Simulation summary

formula	space group	system	functional	AMSET-predicted Seebeck coefficient α at n_h = 10¹⁹ cm⁻³ and T = 600 K [μV K⁻¹]
lithium thorium antimonide Li2ThSb2	P-3m1, no. 164	temperature: 600, carriers: holes, doping: 19	AMSET in r2SCAN with spin-orbit coupling	377